Simulation summary

1. La2PtN2 (I4/mmm), (110) surface, 10.5 Å film: HSE06 VBM depth below vacuum 3.06 eV
2. AgTl₂CrCl₆(010) surface (C2/m), film thickness 10.3 Å: HSE06 VBM depth below vacuum 7.52 eV
3. Fr₂AsOF₅(100) surface (I4mm), film thickness 6.4 Å: HISS VBM depth below vacuum 7.56 eV
4. BiSb₃SeTe₅, two-dimensional (2D) nanosheet: HSE06@PBE (remark: doubtful) VBM depth below vacuum 5.12 eV
5. WMoS₃Se, Vac_S (q = 0) defect (site 3 of 3) in a sheet, 36-atom host supercell: PBEsol (remark: doubtful) VBM depth below vacuum 5.86 eV
6. Cd3Hg2Se2Te3 (Cm), (010) surface, 6.7 Å film: HSE06 VBM depth below vacuum 5.73 eV
7. Mg₃Sn₅O₈ (Cmm2), two-dimensional (2D) nanosheet, 1-layer slab: r²SCAN+D3(BJ) (remark: doubtful) VBM depth below vacuum 5.21 eV
8. wolframite-type NiMoO4 (P2/c), (001) surface, 7.3 Å film: PBEsol (remark: not the ground state) VBM depth below vacuum 6.10 eV
9. ZrBrCl, two-dimensional (2D) nanosheet: r²SCAN VBM depth below vacuum 4.65 eV
10. MgCu₂Se₂(11-20) surface (R-3m), film thickness 15.7 Å: PBEsol VBM depth below vacuum 4.77 eV
11. ZrSHBr (R3m), two-dimensional (2D) nanosheet, thickness of 2 layers: HSEsol (remark: doubtful) VBM depth below vacuum 7.30 eV
12. In₂S₂Se (R-3m), two-dimensional (2D) nanosheet, thickness of 2 layers: HSEsol (remark: doubtful: the cells may differ in a second way, such as a distortion that only some of them made, so their differences needn't come from the stated change) VBM depth below vacuum 6.87 eV
13. GaBiTe₂(10-10) surface (R-3m), film thickness 7.6 Å: MS2 VBM depth below vacuum 4.71 eV
14. In₄P₃As, (11-20) slab, ≈10-Å-thick layer, film plane {110} in the underlying cubic frame, outermost As exchanged for Sb: PBEsol VBM depth below vacuum 5.02 eV
15. Ga₃PAs₂(010) surface (Cc), film thickness 5.9 Å: HSE06 VBM depth below vacuum 5.51 eV
16. SrPtPoO₆(11-20) surface (P312), film thickness 8.1 Å: r²SCAN (remark: doubtful: the cell isn't fully relaxed) VBM depth below vacuum 5.96 eV
17. Ta₂VO₆(100) surface (P4₂/mnm), film thickness 4.8 Å: PBEsol (remark: not the ground state) VBM depth below vacuum 5.09 eV
18. Sn2GeSi (I-42d), (110) surface, 4.3 Å film, hydrogen-capped: rev-vdW-DF2 VBM depth below vacuum 5.04 eV
19. SrMnF6 (R-3m), (11-20) surface, 10.7 Å film: r²SCAN VBM depth below vacuum 9.02 eV
20. SnBiSe3 (P21/m), (010) surface, 4.0 Å film: MS1 VBM depth below vacuum 4.64 eV
21. ZrSe₂I₂, Te_Se defect (site 1 of 2) in a sheet, substituted fraction x = 1/12: HSEsol (remark: doubtful) VBM depth below vacuum 6.38 eV
22. RbScHgBr₆(11-20) surface (P312), film thickness 10.6 Å: HSE06 VBM depth below vacuum 7.65 eV
23. anticotunnite lithium sulphide(010) surface, film thickness 7.5 Å: rVV10 VBM depth below vacuum 4.89 eV
24. Y4SnTe4 (C2/m), (010) surface, 4.3 Å film: r²SCAN VBM depth below vacuum 4.62 eV
25. CdSn₂I₆ (C2/m), two-dimensional (2D) nanosheet, thickness of 2 layers: PBEsol+D3 VBM depth below vacuum 5.75 eV
26. Sn₂NiF₆, two-dimensional (2D) nanosheet: HSE06 VBM depth below vacuum 7.82 eV
27. In₂Ga₂AlAs₅(100) surface (I-4m2), film thickness 8.2 Å: r²SCAN VBM depth below vacuum 5.19 eV
28. In2GaAs2Sb (I-4m2), (100) surface, 6.4 Å film: HSEsol VBM depth below vacuum 4.98 eV
29. BaCo₂F₆(11-20) surface (P-31m), film thickness 8.0 Å: PBEsol VBM depth below vacuum 4.75 eV
30. germanium(IV) nitride, (0001) slab, thickness ≈ 8 Å, Sb substituted for the outermost N: PBEsol VBM depth below vacuum 5.16 eV
31. MgCdSe₂(010) surface (Cm), film thickness 10.6 Å: PBEsol VBM depth below vacuum 5.98 eV
32. diamond cubic elemental silicon(311) surface (Fd-3m), d_slab = 16.4 Å, hydrogen termination: HISS VBM depth below vacuum 5.37 eV